Simulation summary

compound & system & theory & remark & result \\
\hline
SiO$_{2}$ on strained Si$_{0.75}$Ge$_{0.25}$(110), lattice-matched in-plane to Si & Si dangling bond (backed by three Si, a centre of the Pb family) near the interface, 0.7 Å into the Si0.75Ge0.25 from interface 2, total charge 0, reaction: Si• + H2 → Si-H + H & HSE06 & one path at one site in one model; the released atom ends up bonded, not free; this method missed its lab check & initial-state energy relative to the isolated neutral dangling bond and gas-phase H$_{2}$ 0.52 eV; ΔE$_{TS}$ vs. DB⁰ + H$_{2}$(g) 1.50 eV; final-state energy relative to the isolated neutral dangling bond and gas-phase H$_{2}$ 0.93 eV; ΔE(∞), reactants and products each at infinite separation 1.18 eV \\
an N dangling bond (backed by two Si) near the interface of Si3N4 on the polar faces of Al0.25Ga0.75N & 3.3 Å into the amorphous Si3N4 from interface 1, the metal face, (0001), of Al0.25Ga0.75N against Si3N4, total charge 0, reaction: N• + H2 → N-H + H & LC-ωPBE & one path at one site in one model; not checked against measurements & initial-state energy relative to the isolated neutral dangling bond and gas-phase H$_{2}$ 0.49 eV; ΔE$_{TS}$ vs. DB⁰ + H$_{2}$(g) 0.82 eV; final-state energy relative to the isolated neutral dangling bond and gas-phase H$_{2}$ -0.21 eV; ΔE(∞), reactants and products each at infinite separation -0.40 eV \\
Si dangling bond (backed by two Si and one O) near the interface of SiO2 on Si(001) (model 3) & 0.7 Å into the Si from interface 2, total charge 0, reaction: Si• + H2 → Si-H + H & r²SCAN & one path at one site in one model; the released atom ends up bonded, not free; the same calculation in HSE06 missed its lab check & initial-state energy relative to the isolated neutral dangling bond and gas-phase H$_{2}$ 0.52 eV; ΔE$_{TS}$ vs. DB⁰ + H$_{2}$(g) 0.95 eV; final-state energy relative to the isolated neutral dangling bond and gas-phase H$_{2}$ 0.47 eV; ΔE(∞), reactants and products each at infinite separation 1.30 eV \\
C3≡Si• dangling bond near the SiO$_{2}$/4H-SiC polar-face interfaces, model 2 & 0.7 Å into the 4H-SiC from interface 1, the Si face, (0001), of 4H-SiC against SiO2, total charge 0, reaction: Si• + H2 → Si-H + H & HISS & one path at one site in one model; the same calculation in HSE06 missed its lab check & initial-state energy relative to the isolated neutral dangling bond and gas-phase H$_{2}$ 0.49 eV; ΔE$_{TS}$ vs. DB⁰ + H$_{2}$(g) 1.09 eV; final-state energy relative to the isolated neutral dangling bond and gas-phase H$_{2}$ 0.99 eV; ΔE(∞), reactants and products each at infinite separation 0.69 eV \\
•Si≡Si_2O centre near the interface of Si(001)/SiO$_{2}$/La:HfO$_{2}$ & 0.5 Å into the Si from interface 1, the upper (001) face of Si against SiO2, total charge 0, reaction: Si• + H2 → Si-H + H & r²SCAN & one path at one site in one model; the released atom ends up bonded, not free; may include a change elsewhere in the stack; the same calculation in HSE06 missed its lab check & initial-state energy relative to the isolated neutral dangling bond and gas-phase H$_{2}$ -0.05 eV; ΔE$_{TS}$ vs. DB⁰ + H$_{2}$(g) 0.88 eV; ΔE(∞), reactants and products each at infinite separation 1.01 eV \\
C dangling bond (backed by three C) near the interface of SiO2 on diamond(111) & 0.7 Å into the diamond from interface 1, total charge 0, reaction: C• + H2 → C-H + H & HSE06 & one path at one site in one model; not checked against measurements & initial-state energy relative to the isolated neutral dangling bond and gas-phase H$_{2}$ 0.08 eV; ΔE$_{TS}$ vs. DB⁰ + H$_{2}$(g) 0.67 eV; final-state energy relative to the isolated neutral dangling bond and gas-phase H$_{2}$ 0.10 eV; ΔE(∞), reactants and products each at infinite separation 0.04 eV \\
near-interface Si dangling bond with three N back-bonds at Si$_{3}$N$_{4}$/GaN(1$\bar{1}$00) & 5.0 Å into the amorphous Si3N4 from interface 2, total charge 0, reaction: Si• + H2 → Si-H + H & RPBE & one path at one site in one model; the released atom ends up bonded, not free; an end point may not be fully relaxed; the bonds that change differ from those named; not checked against measurements & initial-state energy relative to the isolated neutral dangling bond and gas-phase H$_{2}$ 1.02 eV; ΔE(∞), reactants and products each at infinite separation 1.10 eV \\
an N dangling bond (backed by two Al and one Ga) near the interface of SiO2 on the polar faces of Al0.25Ga0.75N & 0.8 Å into the Al0.25Ga0.75N from interface 2, the N face, (000-1), of Al0.25Ga0.75N against SiO2, total charge 0, reaction: N• + H2 → N-H + H & HISS & one path at one site in one model; not checked against measurements & initial-state energy relative to the isolated neutral dangling bond and gas-phase H$_{2}$ 0.60 eV; ΔE$_{TS}$ vs. DB⁰ + H$_{2}$(g) 0.77 eV; final-state energy relative to the isolated neutral dangling bond and gas-phase H$_{2}$ 0.03 eV; ΔE(∞), reactants and products each at infinite separation -0.34 eV \\
Ge dangling bond back-bonded to three O atoms near the GeO$_{2}$/Ge(001) interface & 3.7 Å into the amorphous GeO2 from interface 2, total charge 0, reaction: Ge• + H2 → Ge-H + H & HSE06 & one path at one site in one model; not checked against measurements & initial-state energy relative to the isolated neutral dangling bond and gas-phase H$_{2}$ -0.01 eV; ΔE$_{TS}$ vs. DB⁰ + H$_{2}$(g) 1.20 eV; final-state energy relative to the isolated neutral dangling bond and gas-phase H$_{2}$ 0.99 eV; ΔE(∞), reactants and products each at infinite separation 0.98 eV \\
a Ga dangling bond (backed by two As and one O) near the interface of Al2O3 on cation-terminated In0.5Ga0.5As(001) & 0.5 Å into the In0.5Ga0.5As from interface 1, the upper cation-terminated (001) face of In0.5Ga0.5As against Al2O3, total charge 0, reaction: Ga• + H2 → Ga-H + H & r²SCAN+rVV10 & one path at one site in one model; the released atom ends up bonded, not free; not checked against measurements & initial-state energy relative to the isolated neutral dangling bond and gas-phase H$_{2}$ -0.14 eV; ΔE$_{TS}$ vs. DB⁰ + H$_{2}$(g) 0.75 eV; ΔE(∞), reactants and products each at infinite separation 1.53 eV \\
Ge dangling bond with two Ge and one O back bonds near the Ge(001)/Al$_{2}$O$_{3}$ interface & 0.3 Å into the Ge from interface 2, the lower (001) face of Ge against Al2O3, total charge 0, reaction: Ge• + H2 → Ge-H + H & LC-ωPBE & one path at one site in one model; the released atom ends up bonded, not free; an end point may not be fully relaxed; the path dips below its start; not checked against measurements & initial-state energy relative to the isolated neutral dangling bond and gas-phase H$_{2}$ 0.24 eV \\
SiO2 on Si0.5Ge0.5(001) strained to Si & Si dangling bond (backed by two Si and one Ge, a centre of the Pb family) near the interface, 0.9 Å into the Si0.5Ge0.5 from interface 1, total charge 0, reaction: Si• + H2 → Si-H + H & HSE06 & one path at one site in one model; the released atom ends up bonded, not free; the reactants have a lower arrangement; this method missed its lab check & initial-state energy relative to the isolated neutral dangling bond and gas-phase H$_{2}$ 0.13 eV \\
a Si dangling bond (backed by two Si and one O) near the interface of Hf0.5Zr0.5O2/SiO2 on Si(001) & 0.6 Å into the Si from interface 1, the upper (001) face of Si against SiO2, total charge 0, reaction: Si• + H2 → Si-H + H & r²SCAN+rVV10 & one path at one site in one model; the released atom ends up bonded, not free; the same calculation in HSE06 missed its lab check & initial-state energy relative to the isolated neutral dangling bond and gas-phase H$_{2}$ 0.00 eV; ΔE$_{TS}$ vs. DB⁰ + H$_{2}$(g) 0.82 eV; final-state energy relative to the isolated neutral dangling bond and gas-phase H$_{2}$ 0.14 eV; ΔE(∞), reactants and products each at infinite separation 1.09 eV \\